Formula, System, Functional, Remark, Result
"amorphous MoO₃ slab with a surface OH density of 4.1 per nm², modeling the native oxide on molybdenum", "reaction O-H* + Hf(NMe2)4 → O-Hf(NMe2)3* + HNMe2 (Hf(NMe2)4 = tetrakis(dimethylamido)hafnium) at a full inhibitor layer of bis(dimethylamino)dimethylsilane (bound by SiMe2(NMe2)2 + H* → SiC4H12N* + C2H7N; 2.0 per nm²), cell footprint 1.46 nm², gas pressure set to 10 Pa", transition-state theory on rev-vdW-DF2//r2SCAN+rVV10, not checked against measurements; one patch of a glass that a learned potential made; with estimated vibrations, Arrhenius activation energy of desorption of the gaseous product (250 °C) 0.79 eV; log10 of the rate constant of desorption of the gaseous product in s⁻¹ (250 °C) 11.1
a-HfO₂ surface covered with fluorine at 6.7 atoms/nm², "reaction F* + MoOCl4 → Cl* + MoOFCl3, cell footprint 1.19 nm², gas pressure set to 10 Pa", transition-state theory on HSE06-D3(BJ)//r2SCAN+rVV10, not checked against measurements; one patch of a glass that a learned potential made; the slab has a lower form; with estimated vibrations, Arrhenius activation energy of desorption of the gaseous product (250 °C) 1.61 eV; log10 of the rate constant of desorption of the gaseous product in s⁻¹ (250 °C) 2.9
clean TiN (100) facet, "reaction C8H18O3P* + H2 → OctPO3H2 + H* at a full inhibitor layer of octylphosphonic acid (bound by OctPO3H2 → PC8H18O3* + ½ H2; 5.0 per nm²), cell footprint 1.78 nm², gas pressure set to 10 Pa", transition-state theory on rev-vdW-DF2//r2SCAN+rVV10, r2SCAN+rVV10 missed its lab check on layers' densities and losses, Arrhenius activation energy of desorption of the gaseous product (250 °C) 2.84 eV; log10 of the rate constant of desorption of the gaseous product in s⁻¹ (250 °C) -3.7
"Cu2O(100) with 5.6 bridging OH per nm² (a model of copper's native oxide), carrying the product of Ru(C6H6)(chd) → C12H13Ru* + H* (by C-H scission, and then H2O leaves to the gas, taking the surface's OH with it)", "reaction Ru(chd)(C6H5)* + H2 → Ru(C6H5)(H2)* + chd (with the co-reactant's H-H bond parted), 1.43 nm² cell, gas at 10 Pa", transition-state theory on HSE06-D3(BJ)//r2SCAN+rVV10, not checked against measurements; the precursor's own reaction is doubtful; with estimated vibrations, Arrhenius activation energy of desorption of the gaseous product (250 °C) 0.75 eV; log10 of the rate constant of desorption of the gaseous product in s⁻¹ (250 °C) 8.9
a-SiO₂ (4.1 OH/nm²), "reaction O-H* + Mo(MeCp)(CO)2(NO) → O-Mo(CO)2(NO)* + MeCpH (Mo(MeCp)(CO)2(NO) = dicarbonyl(methylcyclopentadienyl)(nitrosyl)molybdenum) at a full inhibitor layer of bis(dimethylamino)dimethylsilane (bound by SiMe2(NMe2)2 + H* → SiC4H12N* + C2H7N; 2.1 per nm²), cell footprint 1.45 nm², gas pressure set to 10 Pa", transition-state theory on ωB97M-V//r2SCAN+rVV10, not checked against measurements; one patch of a glass that a learned potential made; the slab has a lower form; with estimated vibrations, Arrhenius activation energy of desorption of the gaseous product (250 °C) 0.65 eV; log10 of the rate constant of desorption of the gaseous product in s⁻¹ (250 °C) 11.3
OH-functionalized 4H-SiC(0001) with one group on each top-layer Si atom, "reaction O-H* + RuCp2 → O-Ru(C5H5)* + CpH (RuCp2 = bis(cyclopentadienyl)ruthenium), cell footprint 0.98 nm², gas pressure set to 10 Pa", transition-state theory on optB88-vdW//r2SCAN+rVV10, not checked against measurements; on the hexagonally stacked one of this polytype's two terraces, Arrhenius activation energy of desorption of the gaseous product (250 °C) 0.36 eV; log10 of the rate constant of desorption of the gaseous product in s⁻¹ (250 °C) 12.1
amorphous Si3N4 with 4.3 NH2 and 4.3 NH per nm², "reaction N-H* + HfCl4 → N-HfCl3* + HCl at a full inhibitor layer of (3-aminopropyl)triethoxysilane (bound by APTES → SiC9H22NO3* + H*; 1.7 per nm²), less one molecule per cell,, 1.16 nm² cell, gas at 10 Pa", transition-state theory on ωB97M-V//r2SCAN+rVV10, not checked against measurements; its edge-sharing tetrahedra may be unusually reactive; one patch of a glass that a learned potential made; the separated products may be too high; the slab has a lower form; with estimated vibrations, Arrhenius activation energy of desorption of the gaseous product (250 °C) 0.69 eV; log10 of the rate constant of desorption of the gaseous product in s⁻¹ (250 °C) 9.1
"Mo(C₆H₆)₂-dosed a-Ta₂O₅, 4.7 OH/nm², i.e. O-H* + Mo(C₆H₆)₂ → O-Mo(C₆H₆)(C₆H₆·H)*", "reaction Mo(C6H6)(C6H6·H)* + H2 → MoH(C6H6)* + C6H6·H2, cell footprint 1.27 nm², gas pressure set to 10 Pa", transition-state theory on rev-vdW-DF2//r2SCAN+rVV10, not checked against measurements; one patch of a glass that a learned potential made; the slab has a lower form; with estimated vibrations, Arrhenius activation energy of desorption of the gaseous product (250 °C) 1.87 eV; log10 of the rate constant of desorption of the gaseous product in s⁻¹ (250 °C) 0.8
"wz-CoO(0001) with 5.7 bridging OH nm⁻², as a model of the native oxide on cobalt", "reaction Ru(cymene)(chd) → C16H21Ru* + H* (by C-H scission, and then H2O leaves to the gas, taking the surface's OH with it; Ru(cymene)(chd) = (1,3-cyclohexadiene)(p-cymene)ruthenium), cell footprint 1.40 nm², gas pressure set to 10 Pa", transition-state theory on r2SCAN+rVV10, not checked against measurements; with estimated vibrations, Arrhenius activation energy of desorption of the gaseous product (250 °C) 1.07 eV; log10 of the prefactor of desorption of the gaseous product in s⁻¹ (250 °C) 17.6; log10 of the rate constant of desorption of the gaseous product in s⁻¹ (250 °C) 7.3
"hydroxylated monoclinic ZrO2(-111), with 4.5 bridging OH per nm², carrying the product of O-H* + Mo(NMe2)4 → O-Mo(NMe2)3* + HNMe2", "reaction Mo(NMe2)3* + H2 → MoH(NMe2)2* + HNMe2 (with further changes of bonds), cell footprint 1.33 nm², gas pressure set to 10 Pa", transition-state theory on HSE06-D3(BJ)//r2SCAN+rVV10, not checked against measurements; a structure isn't fully relaxed; other bonds change too; the precursor's own reaction is doubtful, Arrhenius activation energy of desorption of the gaseous product (250 °C) 0.71 eV; log10 of the rate constant of desorption of the gaseous product in s⁻¹ (250 °C) 10.7
a-Al₂O₃ surface covered with fluorine at 7.2 atoms/nm², "reaction Mo(PhEt)2 → Mo(PhEt)* + PhEt (Mo(PhEt)2 = bis(ethylbenzene)molybdenum), cell footprint 2.22 nm², gas pressure set to 10 Pa", transition-state theory on r2SCAN+rVV10, not checked against measurements; a structure isn't fully relaxed; one patch of a glass that a learned potential made; the slab has a lower form, Arrhenius activation energy of desorption of the gaseous product (250 °C) 0.56 eV; log10 of the prefactor of desorption of the gaseous product in s⁻¹ (250 °C) 17.3; log10 of the rate constant of desorption of the gaseous product in s⁻¹ (250 °C) 11.9
Si₀.₅Ge₀.₅(100)-(2×1):H (1 H per dimer atom), "reaction Ru(dmbd)(CO)3 → Ru(dmbd)(CO)2* + CO (Ru(dmbd)(CO)3 = tricarbonyl(2,3-dimethylbutadiene)ruthenium), cell footprint 1.22 nm², gas pressure set to 10 Pa", transition-state theory on HSE06-D3(BJ)//r2SCAN+rVV10, not checked against measurements; one random arrangement of the alloy; with estimated vibrations, Arrhenius activation energy of desorption of the gaseous product (250 °C) 0.10 eV; log10 of the rate constant of desorption of the gaseous product in s⁻¹ (250 °C) 11.5
Si(100)-2×1 fully covered by H–Si–Si–NH₂ dimers with the same orientation along the row, "reaction Si-H* + MoCl5 → Si-Cl* + MoHCl4 at a full inhibitor layer of butanethiol (bound by BuSH + NH2* → C4H9S* + NH3; 3.4 per nm²), cell footprint 1.18 nm², gas pressure set to 10 Pa", transition-state theory on HSE06-D3(BJ)//r2SCAN+rVV10, not checked against measurements; with estimated vibrations, Arrhenius activation energy of desorption of the gaseous product (400 °C) 1.07 eV; log10 of the rate constant of desorption of the gaseous product in s⁻¹ (400 °C) 11.4
bare Cu(111), "reaction [C6H6N]* + Hf(MeCp)2Me2 → Me* + [C6H6N]Hf(MeCp)2Me (Hf(MeCp)2Me2 = dimethylbis(methylcyclopentadienyl)hafnium) at a full inhibitor layer of aniline (bound by aniline → C6H6N* + ½ H2; 5.4 per nm²), less one molecule per cell,, 1.48 nm² cell, gas at 10 Pa", transition-state theory on rev-vdW-DF2//r2SCAN+rVV10, "not checked against measurements; a surface atom is drawn up, over an unknown barrier; with estimated vibrations", Arrhenius activation energy of desorption of the gaseous product (250 °C) 0.99 eV; log10 of the rate constant of desorption of the gaseous product in s⁻¹ (250 °C) 9.5
"Pt (111), bare", "reaction [C4H9S]* + MoCl5 → Cl* + [C4H9S]MoCl4 at a full inhibitor layer of butanethiol (bound by BuSH → C4H9S* + ½ H2; 5.4 per nm²), cell footprint 1.67 nm², gas pressure set to 10 Pa", transition-state theory on r2SCAN+rVV10, not checked against measurements; each molecule is taken to wait as the bound ion; the separated products may be too high; with estimated vibrations, Arrhenius activation energy of desorption of the gaseous product (400 °C) 1.55 eV; log10 of the prefactor of desorption of the gaseous product in s⁻¹ (400 °C) 20.0; log10 of the rate constant of desorption of the gaseous product in s⁻¹ (400 °C) 8.4
"hydroxylated rutile SnO₂(110), with 4.7 terminal OH and 4.7 bridging OH per nm²", "reaction O-H* + MoOCl4 → O-MoOCl3* + HCl, cell footprint 1.29 nm², gas pressure set to 10 Pa", transition-state theory on rev-vdW-DF2//r2SCAN+rVV10, "not checked against measurements; a lower, reacted state exists; other bonds change too; sensitive to the slab's thickness", Arrhenius activation energy of desorption of the gaseous product (250 °C) 0.36 eV; log10 of the rate constant of desorption of the gaseous product in s⁻¹ (250 °C) 11.1
(0001)-oriented wurtzite ZnO with a hydroxyl-terminated surface carrying 5.6 bridged OH groups/nm², "reaction [C6H6N]* + Hf(NMe2)4 → NMe2* + [C6H6N]Hf(NMe2)3 (Hf(NMe2)4 = tetrakis(dimethylamido)hafnium) at a full inhibitor layer of aniline (bound by aniline + OH* → C6H6N* + H2O; 4.9 per nm²), less one molecule per cell,, cell footprint 1.44 nm², gas pressure set to 10 Pa", transition-state theory on r2SCAN+rVV10, "not checked against measurements; a surface atom is drawn up, over an unknown barrier; in the adsorbed product the ligand only bridges to the surface; other bonds change too; the polar slab has an unscreened field; with estimated vibrations", Arrhenius activation energy of desorption of the gaseous product (250 °C) 1.74 eV; log10 of the prefactor of desorption of the gaseous product in s⁻¹ (250 °C) 23.3; log10 of the rate constant of desorption of the gaseous product in s⁻¹ (250 °C) 6.5
bare C54-TiSi2(001), "reaction C2H3O2* + H2 → AcOH + H* at a full inhibitor layer of acetic acid (bound by AcOH → C2H3O2* + H*; 3.2 per nm²), 1.57 nm² cell, gas at 10 Pa", transition-state theory on optB88-vdW//r2SCAN+rVV10, r2SCAN+rVV10 missed its lab check on layers' densities and losses; other bonds change too; the slab has a lower form, Arrhenius activation energy of desorption of the gaseous product (250 °C) 0.84 eV; log10 of the rate constant of desorption of the gaseous product in s⁻¹ (250 °C) 9.7
clean distorted cubic-phase TaN(100), "reaction C4H10O3P* + H2O → BuPO3H2 + OH* at a full inhibitor layer of butylphosphonic acid (bound by BuPO3H2 → PC4H10O3* + ½ H2; 5.2 per nm²), cell footprint 1.54 nm², gas pressure set to 10 Pa", transition-state theory on r2SCAN+rVV10, this method missed its lab check on layers' densities and losses; a structure isn't fully relaxed; other bonds change too; the ideal slab's distortion is peculiar to this cell; the reference surface relaxed to a lower form, Arrhenius activation energy of desorption of the gaseous product (250 °C) 2.61 eV; log10 of the prefactor of desorption of the gaseous product in s⁻¹ (250 °C) 22.2; log10 of the rate constant of desorption of the gaseous product in s⁻¹ (250 °C) -2.9
"amorphous WO3 with 4.1 OH per nm² (a model of tungsten's native oxide), carrying the product of O-H* + Ru(EtCp)(dmpd) → O-Ru(EtCp)* + Hdmpd", "reaction Ru(EtCp)* + H2 → RuH* + EtCpH, cell footprint 1.46 nm², gas pressure set to 10 Pa", transition-state theory on rev-vdW-DF2//r2SCAN+rVV10, not checked against measurements; a structure isn't fully relaxed; one patch of a glass that a learned potential made; the precursor's own reaction is doubtful; with estimated vibrations, Arrhenius activation energy of desorption of the gaseous product (250 °C) 3.38 eV; log10 of the rate constant of desorption of the gaseous product in s⁻¹ (250 °C) -13.6
a-InGaZnO₄ (6.9 OH/nm²), "reaction O-H* + Hf(MeCp)2Me(OMe) → O-Hf(MeCp)2Me* + MeOH (Hf(MeCp)2Me(OMe) = methoxo(methyl)bis(methylcyclopentadienyl)hafnium), cell footprint 1.16 nm², gas pressure set to 10 Pa", transition-state theory on HSE06-D3(BJ)//r2SCAN+rVV10, not checked against measurements; one patch of a glass that a learned potential made; the slab has a lower form; with estimated vibrations, Arrhenius activation energy of desorption of the gaseous product (250 °C) 0.97 eV; log10 of the rate constant of desorption of the gaseous product in s⁻¹ (250 °C) 7.8
"W (110), bare", "reaction C4H11O3Si* + H2 → Si(nBu)(OH)3 + H* at a full inhibitor layer of butyltrihydroxysilane (bound by Si(nBu)(OH)3 → SiC4H11O3* + ½ H2; 5.4 per nm²), cell footprint 1.48 nm², gas pressure set to 10 Pa", transition-state theory on r2SCAN+rVV10, "this method missed its lab check on layers' densities and losses; may be too slow, as its settled product isn't used", Arrhenius activation energy of desorption of the gaseous product (250 °C) 1.49 eV; log10 of the prefactor of desorption of the gaseous product in s⁻¹ (250 °C) 22.4; log10 of the rate constant of desorption of the gaseous product in s⁻¹ (250 °C) 8.0
"hydroxylated hexagonal La2O3(0001), with 10.0 OH per nm²", "reaction [C6H6N]* + MoCl5 → Cl* + [C6H6N]MoCl4 at a full inhibitor layer of aniline (bound by aniline + OH* → C6H6N* + H2O; 3.3 per nm²), 1.20 nm² cell, gas at 10 Pa", transition-state theory on HSE06-D3(BJ)//r2SCAN+rVV10, "not checked against measurements; its electronic state is in doubt; other bonds change too; the slab has a lower form; the surface has many forms, and lower ones may exist; with estimated vibrations", Arrhenius activation energy of desorption of the gaseous product (400 °C) 1.12 eV; log10 of the rate constant of desorption of the gaseous product in s⁻¹ (400 °C) 11.4
amorphous TiO2 with 4.1 OH per nm², "reaction Ru(cymene)(chd) → Ru(cymene)* + chd (Ru(cymene)(chd) = (1,3-cyclohexadiene)(p-cymene)ruthenium), 1.46 nm² cell, gas at 10 Pa", transition-state theory on HSE06-D3(BJ)//r2SCAN+rVV10, not checked against measurements; one patch of a glass that a learned potential made, Arrhenius activation energy of desorption of the gaseous product (250 °C) 0.92 eV; log10 of the rate constant of desorption of the gaseous product in s⁻¹ (250 °C) 7.8